Calculated properties

SevenNet-0 (machine-learned potential) gives Nb11Ni (Immm) a ΔH_f of -0.01 eV atom⁻¹.

PBEsol gives CoPt2Cu (Pmmm, #47) a ΔH_f of -0.10 eV atom⁻¹.

PBEsol gives CaYAgGa (F-43m, #216) a ΔH_f of -0.44 eV atom⁻¹.

vdW-DF3-opt1 predicts that Hg3CdSe4 (R3m) has a ΔH_f of -0.24 eV atom⁻¹.

LDA gives HfTi2SiO8 (Cmm2) (remark: doubtful: it includes the strain energy of another functional's geometry) a ΔH_f of -3.42 eV atom⁻¹.

r2SCAN+rVV10 predicts that Ru4PtAl5 (P4/mmm, #123) (remark: doubtful: it includes the strain energy of another functional's geometry) has a ΔH_f of -0.82 eV atom⁻¹.

MACE-MPA-0 (machine-learned potential) gives AgLaYAl (F-43m, #216) a ΔH_f of -0.32 eV atom⁻¹.

HSE06 gives LaGaSe2 (Pmn2_1, #31) a ΔH_f of -1.55 eV atom⁻¹.

r2SCAN+D4 predicts that LaC (I-43m, #217) has a ΔH_f of 0.51 eV atom⁻¹.

HSE06 predicts that ZnAlB4 (P6/mmm, #191) (remark: doubtful: it includes the strain energy of another functional's geometry) has a ΔH_f of 0.07 eV atom⁻¹.

HSE06 predicts that Cu5InTe (P4/mmm, #123) has a ΔH_f of -0.02 eV atom⁻¹.

HSE06 predicts that Ti2Zr2GeSi (P4mm, #99) has a ΔH_f of -0.46 eV atom⁻¹.

HSE06 gives HgZn3O4 (P-4m2, #115) a ΔH_f of -1.16 eV atom⁻¹.

SevenNet-0 (machine-learned potential) predicts that Li2AgPS4 (I-42m, #121) has a ΔH_f of -0.69 eV atom⁻¹.

PET-MAD-S 1.6+D3(BJ) (machine-learned potential) predicts that rhombohedral Bi2Te3 (R-3m, #166) has a ΔH_f of -0.29 eV atom⁻¹. Experimentally, Bi2Te3 (R-3m) has a formation enthalpy of -0.16 eV/atom (298 K).

LDA gives Al2CS (I-42d, #122) a ΔH_f of -0.67 eV atom⁻¹.